First-principles data

Within r2SCAN, MgAlSi2Te6 (P312, #149) is found to have a density of 4.67 g/cm³, an energy above competing phases of 67 meV/atom, a cohesive energy of 3.18 eV/atom and a states at Fermi level of 0.73 per eV per atom.